First-principles data

Q: What does r2SCAN give for tin at the coincidence-lattice interface between the (001) faces of W and TiN (solute replacing the most compressed W atom, one per 0.80 nm², 8:9 surface-cell coincidence, 45° rotation, strain on TiN -0.2% and -0.2%) (remark: not checked against measurements; an idealized interface, with no sites tried inside the TiN)?
A: The segregation energy from a substitutional site in bulk W (negative if bound) is -1.83 eV.